Calculated properties

Rh3Se8 [R-3] (r2SCAN structure) was studied in HSE06, where its average Fermi velocity equals 4.91 ×10⁵ m/s.
D022 NbGa3 (r2SCAN structure) was studied in PBEsol, where its average Fermi velocity equals 4.87 ×10⁵ m/s.
L21 LaAg2In (r2SCAN structure) was studied in PBEsol (remark: the lattice has imaginary phonons at 295 K in one or more functionals), where its average Fermi velocity equals 6.54 ×10⁵ m/s.
Pt3Tl2 [P6_3/mmc, #194] (r2SCAN structure) was studied in r2SCAN, where its average Fermi velocity equals 5.71 ×10⁵ m/s.
LiGe [I4_1/a, #88] (r2SCAN structure) was studied in PBEsol, where its average Fermi velocity equals 4.70 ×10⁵ m/s.
CaZnSi [P6_3/mmc, #194] (r2SCAN structure) was studied in r2SCAN, where its average Fermi velocity equals 4.42 ×10⁵ m/s.
Within LAK, PbTaS2 [P6_3/mmc, #194] (r2SCAN structure) is found to have an average Fermi velocity of 9.40 ×10⁵ m/s.
LuIrGe [Pnma, #62] (r2SCAN structure, axes b < a < c) was studied in LAK, where its average Fermi velocity equals 4.07 ×10⁵ m/s.